formula, method, remark, result
Cl on Se's site in free-standing monolayer MoSSe (Janus 2H), DFT-HSE06, not checked against measurements, formation energy when neutral (from Cl2 gas and solid Se) 1.03 eV
H-adatom-decorated Mn_W in isolated 1L 2H-WS2, rev-vdW-DF2, "a lower bound, as the guest's own compounds aren't counted; not checked against measurements", "formation energy when neutral (W-rich, with Mn from α-Mn and H from H2 gas) 2.52 eV; formation energy when neutral (S-rich, with Mn from α-Mn and H from H2 gas) 0.03 eV"
substitutional CH3 on the Se site in a freestanding 2H-WSe2 monolayer, r2SCAN+rVV10, the same atoms are lower as another defect; not checked against measurements, "formation energy when neutral (from graphite, H2 gas and solid Se) 3.04 eV"
free-standing 2H-MoTe2 monolayer with an adsorbed O atom, rev-vdW-DF2, the same atoms are lower as another defect; not checked against measurements, formation energy when neutral (from O2 gas) 0.02 eV
O_ad on free-standing ML SnO, r2SCAN+rVV10, not checked against measurements, formation energy when neutral (from O2 gas) -1.18 eV; formation energy when neutral (Sn-rich) 1.45 eV; formation energy when neutral (O-rich) -1.18 eV
Se substituting for Pd in freestanding pentagonal-structured monolayer PdSe2, rev-vdW-DF2, not checked against measurements, formation energy when neutral (from solid Se and fcc Pd) 1.15 eV; formation energy when neutral (Se-rich) 0.77 eV; formation energy when neutral (Pd-rich) 1.34 eV
Cr on Mo's site in free-standing monolayer 2H-MoSe2, r2SCAN+rVV10, "a lower bound, as the guest's own compounds aren't counted; not checked against measurements", "formation energy when neutral (Mo-rich, with Cr from bcc Cr) 1.00 eV; formation energy when neutral (Se-rich, with Cr from bcc Cr) -1.05 eV"
an adatom of Cu on free-standing monolayer 2H-MoS2, DFT-HSE06, not checked against measurements, formation energy when neutral (from fcc Cu) 2.12 eV
B-site indium with a neighboring hydrogen adatom in a substrate-free single layer of h-BN, DFT-HSE06, "depends on the cell's size; a lower bound, as the guest's own compounds aren't counted; not checked against measurements", "formation energy when neutral (B-rich, with In from solid In and H from H2 gas) 5.56 eV; formation energy when neutral (N-rich, with In from solid In and H from H2 gas) 2.90 eV"
substitutional defect Ni_Hf in an unsupported 1T-HfS2 sheet one monolayer thick, DFT-HSE06, a hybrid suits the metal reservoir poorly; not checked against measurements, formation energy when neutral (from fcc Ni and hcp Hf) 5.76 eV
free-standing puckered GeSe ML with N at one Se site, DFT-HSE06, "a lower bound, as the guest's own compounds aren't counted; not checked against measurements", "formation energy when neutral (Ge-rich, with N from N2 gas) 1.81 eV; formation energy when neutral (Se-rich, with N from N2 gas) 2.17 eV"
F_ad on free-standing ML InSe, rev-vdW-DF2, the same atoms are lower as another defect; not checked against measurements, formation energy when neutral (from F2 gas) -1.35 eV
an adatom of Cl on free-standing monolayer 1T-PtSe2, r2SCAN+rVV10, not checked against measurements, formation energy when neutral (from Cl2 gas) -0.01 eV
substitutional defect Mg_Sn in an unsupported 1T-SnS2 sheet one monolayer thick, rev-vdW-DF2, "a lower bound, as the guest's own compounds aren't counted; not checked against measurements", "formation energy when neutral (Sn-rich, with Mg from hcp Mg) -0.22 eV; formation energy when neutral (S-rich, with Mg from hcp Mg) -1.33 eV"